Simulation summary

r2SCAN ΔSCF on r2SCAN+rVV10 geometries gives a C atom (in CH3; bonded to 3 H, and to In of the surface) of the adsorbed product of the step AlMe3 → AlMe2* + Me* on pristine InAs(110) (coverage 0.64 per nm²) (remark: its lab check passed, but had no case like this; the product may have lower forms) a C 1s core-level binding energy (CLBE, from the surface's pre-adsorption vacuum level, aligned to one measured peak) of 287.71 eV.
r²SCAN gives a Ga atom (bonded to 5 O; 3.78 Å from the defect) at an O vacancy with one H 3.0 Å away (charge -1; as H on metal; the missing O was bonded to 2 Ga and 1 Zn; the metals nearest to the vacant site are Zn at 1.8 Å, In at 2.0 Å, In at 2.5 Å, Ga at 3.3 Å and Ga at 3.5 Å) in amorphous In-Ga-Zn oxide (In:Ga:Zn = 2:3:1) (remark: such values missed their lab check; a learned potential made the glass; metals trap two of the electrons, and in HSE06 such forms are almost never as stable as charge +1; includes a lasting rearrangement of the glass) a C_Q (e²qQ/h) of ⁷¹Ga of -15.4 MHz and an EFG tensor asymmetry of 0.41.
r2SCAN on HSE06 geometries gives Y on Zr's site in monoclinic ZrO2 (space group P21/c) (charge 0, spin 1/2, about C1 symmetry, nucleus: O with 3 Zr at 2.05 to 2.17 Å, 2.77 Å from the atom with the most spin) (remark: a lower, rearranged state exists) a quadrupolar coupling constant χ of oxygen-17 of -1.56 MHz and a Voronoi atomic spin population ρ of 0.077 electrons.
r²SCAN predicts that an O atom (bonded to 3 In and 1 Ga; 2.76 Å from the defect) at interstitial H (charge -1; as a hydroxyl; nearest metals Zn at 2.4 Å, Ga at 2.4 Å, In at 2.6 Å, In at 2.8 Å and Zn at 3.0 Å) in amorphous In-Ga-Zn oxide (In:Ga:Zn = 2:1:3) (remark: not checked against measurements; a learned potential made the glass; metals trap two of the electrons, and in HSE06 such forms are almost never as stable as charge +1; without the cell's charged background, about 0.2 eV higher per unit of positive charge; with the core hole its sign may differ) has an O 1s BE shift (initial state only) vs. mean O BE of the defect-free film of -0.23 eV and a defect-induced initial-state shift in the O 1s binding energy of the same atom of -0.17 eV.
HSE06 on r2SCAN geometries gives vanadium-doped R3m InGaZnO₄ with a dopant concentration of 1.4×10²¹ cm⁻³ (11.1% of the zinc sites) (crystal with Ga and Zn in separate layers, periodic array of neutral dopants, at the undoped r2SCAN lattice, no spin-orbit coupling) (remark: not checked against measurements) a computed mean energy of the majority-spin in-gap impurity band above the valence band maximum of 1.51 eV, a computed energy of the in-gap impurity band bottom in the majority-spin channel with respect to the valence band edge of 1.50 eV, a computed upper edge of the majority-spin impurity band in the gap, measured from the valence band maximum of 1.53 eV, a degree of filling of the spin-majority impurity band in the forbidden gap of 100 %, a degree of localisation on V of the majority-spin impurity band in the gap of 77 % and a contribution from the neighbours of V to the impurity band in the band gap (majority spin) of 14 %.
rev-vdW-DF2 predicts that the surface reaction CH₃NH₂_ads → CH₃NH_ads + H_ads on single-crystal Pt(111) (remark: not checked against measurements) has a reaction energy E_rxn, non-interacting separate adsorbates of 0.54 eV.
rev-vdW-DF2 gives Re5 cluster on freestanding monolayer MoS₂ with one in 16 top S atoms missing (unreacted with the surface) (remark: the same calculation in r2SCAN+rVV10 missed its lab check; rests on an intact structure that is metastable against reacting with the surface; the flat form isn't level) a flat-lying to heaped or upright conversion energy of -2.04 eV.
harmonic transition-state theory on rev-vdW-DF2 gives the reaction Ru(cymene)(tmm)* → Ru(cymene)* + tmm* on Ru(0001) precovered with 5.0 H per nm² (1.59 nm² cell, cymene: p-cymene, tmm: trimethylenemethane) (remark: this method missed its lab check on clean surfaces' barriers; the search may have missed a lower arrangement of the layer; DFT didn't follow the whole path; may be too fast, as any rise to the separated fragments isn't counted) a log₁₀ of the forward rate constant kf (s⁻¹) at 200 °C of 4.7, a log₁₀ of the forward rate constant kf (s⁻¹) at 300 °C of 6.1 and a log₁₀ of the forward rate constant kf (s⁻¹) at 400 °C of 7.2.
rev-vdW-DF2 gives SiH₂I on the Co/Si-terminated (100) surface of CoSi at an initial CO coverage of 3.4 nm⁻² (1.17 nm² cell) a r(Si–I) within the adsorbate of 2.72 Å.
optB88-vdW//rev-vdW-DF2 gives atomic Al adsorbed on Al-terminated Al3Ti(110) precovered with 17.1 Al per nm² (1.4 nm² cell) (remark: the same calculation in rev-vdW-DF2 missed its lab check on clean surfaces; the surface itself rearranges; the layer rearranges into a higher form than its reference, and a lower one may exist) a formation energy relative to the Al bulk phase of 0.07 eV and a change in E_ads with respect to the pristine surface (positive = less strongly bound) of 0.08 eV.
PBEsol gives Ca-Si co-doped h-BN-like AlN (16.7% Ca, 16.7% Si of cation sites), constrained to be planar (clamped to the wurtzite phase's (0001) plane at +1% biaxial strain, one quasi-random Al32Ca8Si8N48 cell) (remark: not checked against measurements) a cell length a of 3.219 Å and a c-axis lattice parameter of 4.543 Å.
PBEsol (partly with r2SCAN force constants) + T-matrix gives a substitutional Sb impurity at the Zn site (Sb_Zn) in zinc telluride (ZnTe) (charge +1) (remark: not checked against measurements; the defect's scattering is probably a little low; a charged defect's resonance can depend on the cell's size; from a small supercell, whose images affect the defect strongly) a first (lowest) phonon-scattering resonance frequency, from phase shifts, whether sharp or broad of 0.98 THz.
harmonic transition-state theory on RPBE//rev-vdW-DF2 predicts that the reaction Ir(EtCp)(chd)* + O* → Ir(cyclo[CH2CHCHCHCHCH])(EtCp)* + OH* on Ir(211) precovered with 7.7 O per nm² (1.82 nm² cell, chd: 1,3-cyclohexadiene) (remark: an adsorbate's ring lies on the surface, and has nearly left its metal; may be too fast, as any rise to the separated fragments isn't counted) has a log10(kf/s⁻¹) at 200 °C, per site at unit coverages of 5.9, a log10(kf/s⁻¹) at 300 °C, per site at unit coverages of 7.2 and a log10(kf/s⁻¹) at 400 °C, per site at unit coverages of 8.0.
HSE06 gives arsenic vacancy near the HfO₂/GaAs(110) interface (3.1 Å into the GaAs from interface 1, the upper (110) face of GaAs against HfO2, at a site bonded to 4 Ga) (remark: one site in one model; the defect moves or rebonds away from this site; not converged with the cell's size; this method missed its lab check) a defect transition level (-1/-3) above EV of GaAs of 1.12 eV, a trap level (-1/-3) below EC of GaAs of 0.13 eV, a thermodynamic charge-state transition energy (-1/-3) measured from the valence band top of amorphous HfO₂ of 4.57 eV and a thermodynamic transition level (-1/-3), energy below the conduction band minimum of amorphous HfO₂ of 0.98 eV.
RPBE//rev-vdW-DF2 gives the reaction Ru(EtCp)2* → Ru(cyclo[C(CHCH3)CHCHCHCH])(EtCp)* + H* on Al-terminated RuAl(100) precovered with 22.3 Ru per nm² (1.61 nm² cell) (remark: the search may have missed a lower arrangement of the layer) an apparent activation energy relative to the gas-phase reactant of -1.86 eV.
PBEsol gives Ru segregated at the Σ5 (210)[001] symmetric tilt grain boundary in bcc W (one solute atom per 0.90 nm²) (remark: the same calculation in r2SCAN missed its lab check) a solute binding energy at the most stable site relative to a substitutional site in bulk W, negative if bound of -1.40 eV.
transition-state theory on HSE06-D3(BJ)//r2SCAN+rVV10 with a ωB97M-V cluster correction gives the reaction O-NbF4* + H2O → O-NbF3(OH)* + HF (co-reactant's ligand exchange; following O-H* + NbF5 → O-NbF4* + HF; the grafted Nb is bonded to one O and one OH of the surface) on α-cristobalite SiO2(101) with 4.9 single silanols per nm² (1.63 nm² cell) (remark: r2SCAN+rVV10 missed its lab check on barriers; the products lie above the transition state) a log10 of the rate constant (s⁻¹) for reaction from the adsorbed state at 400 °C of 5.8.
optB88-vdW//rev-vdW-DF2 gives splitting of chemisorbed Al(C₂H₅)F₂ into adsorbed Al(C₂H₅)F and a fluorine adatom on Al-terminated Ni₂Al₃(101̄1) (remark: the same calculation in rev-vdW-DF2 missed its lab check) an ETS − EIS, with the adsorbed reactant as initial state of 0.51 eV and an apparent activation energy relative to the gas-phase reactant of -1.96 eV.
PBE0-D3(BJ)/SMD//B3LYP-D4 predicts that H₃O⁺-assisted Si–O bond cleavage by H₃PO₄ in the low-k organosilicate cluster model Si(CH₃)₂(OH)-OSiH₃ in aqueous solution (3 further explicit waters, etchant at 1 mol/L, its parts already together, direct path with no adduct) (remark: this method missed its lab check) has a free energy of activation ΔG_act (25 °C, max. rise from reactants or any prior minimum) of 85.2 kJ mol⁻¹ and a decadic logarithm of the Eyring–Polanyi rate per bond in s⁻¹ at 25 °C with the pre-formed etchant complex at 1 mol dm⁻³ of -2.1.
r2SCAN on HSE06 geometries gives Mo on Si's site in 4H-SiC (space group P63mc) (4H polytype, charge 0, spin 1, on the quasi-cubic site of Si, about C3v symmetry, nucleus: C with 4 Si at 1.88 to 1.89 Å, 4.86 Å from the atom with the most spin, mean of 3 alike) (remark: in a test radical the isotropic part was over 25% off the all-electron value) an isotropic ¹³C hyperfine coupling constant of 1.76 MHz and a dipolar ¹³C hyperfine coupling constant T (A∥ = a_iso + 2T) of 0.35 MHz.
r2SCAN+rVV10 predicts that Hf₀.₅Zr₀.₅O₂ + 18.8 at.% Ho (cation basis), orthorhombic Pbca, antipolar, with 4.69% of O sites empty to balance the dopant charge (stress-free, one quasi-random Hf13Zr13Ho6O61 cell) (remark: the antipolar phase is strongly distorted; a more distorted form of the stress-free antipolar phase is lower) has an ECN(O) of 3.4 and a mean bond length of oxygen atoms of 2.154 Å.
PBEsol gives a single Ti adatom at an A step (with a square microfacet) of Pd(111) (remark: the same calculation in r2SCAN+rVV10 missed its lab check on barriers; the adatom is metastable, as it's lower once it enters or rearranges the surface) an Ed on the upper terrace (hop mechanism) of 0.125 eV, an activation energy for adatom hopping along the foot of the step of 0.671 eV, a hopping barrier for interlayer transport down the step, measured from the upper-edge site of 1.188 eV, an Ehrlich-Schwoebel (ES) barrier, hopping mechanism, as descent saddle minus terrace saddle of 1.063 eV, a step-descent barrier by exchange, from the upper step edge of 0.260 eV and an ESB for descent by exchange (descent transition state relative to terrace transition state) of 0.135 eV.
LAK on r2SCAN geometries predicts that a Ga atom (bonded to 3 O and 1 H; to 4 O without the defect; 1.69 Å from the defect) at an O vacancy holding two H (charge +2; as one H on metal and a hydroxyl; the missing O was bonded to 2 Ga; nearest metals Ga at 1.8 Å, Ga at 2.0 Å, Ga at 2.7 Å, In at 3.3 Å and In at 3.5 Å) in amorphous In-Ga oxide (In:Ga = 1:2) (remark: such values missed their lab check; a learned potential made the glass) has a C_Q (e²qQ/h) of ⁷¹Ga of -25.9 MHz.
PBEsol on HSE06 geometries predicts that a pair made of a substitutional Bi dopant and a Si interstitial (Bi_Si–Siᵢ) in Si (charge 0, spin 1/2, about Cs symmetry, nucleus: Bi with 5 Si at 2.53 to 3.06 Å, part of the defect and with the most spin) has a Voronoi atomic spin population ρ of 0.297 electrons.